Computed values

| Compound | Space group | System | Functional | Result |
|---|---|---|---|---|
| ordered RbSr0.5Ca0.5As0.5P0.5 | Pm | +3% uniaxial strain along [100], other dimensions held | SevenNet-0+D3(BJ) (machine-learned potential) | energy relative to the unstrained cell 2.582 meV/atom; uniaxial stress, positive in tension 0.757 GPa |
| Ca2Ti2As2OCl2 | I4/mmm | -0.75% biaxial strain in the (001) plane | PET-OMat-S (machine-learned potential) | energy relative to the unstrained cell 1.322 meV/atom; mean in-plane stress, positive in tension -1.475 GPa |
| ordered W0.25Mo0.75STe | P-6m2 | +0.75% shear strain between [11-20] and [1-100] | SevenNet-0+D3(BJ) (machine-learned potential) | energy relative to the unstrained cell 0.103 meV/atom; shear stress 0.212 GPa |
| TiNb2Mo3 | Cmmm | -0.75% biaxial strain in the (010) plane | PET-MAD-S 1.6 (machine-learned potential) | energy relative to the unstrained cell 1.174 meV/atom; mean in-plane stress, positive in tension -1.497 GPa |
| ordered Hf0.25Zr0.75TiGe | Amm2 | -3.6% biaxial strain in the (010) plane, other dimensions held | PET-OMat-S (machine-learned potential) | energy relative to the unstrained cell 51.81 meV/atom; mean in-plane stress, positive in tension -14.03 GPa |
| ZrAl3-type Pd3In | - | +1.5% uniaxial strain along [001] | PET-OMat-S (machine-learned potential) | energy relative to the unstrained cell 0.721 meV/atom; uniaxial stress, positive in tension 0.957 GPa |
| Zr2MnIr2CuAl2 | Fmm2 | +1.5% biaxial strain in the (100) plane | MACE-MPA-0 (machine-learned potential) | energy relative to the unstrained cell 5.051 meV/atom; mean in-plane stress, positive in tension 3.321 GPa |
| ordered HgGeP0.5As1.5 | C2 | +1% biaxial strain in the (001) plane, other dimensions held | SG4 | energy relative to the unstrained cell 2.087 meV/atom; mean in-plane stress, positive in tension 1.459 GPa |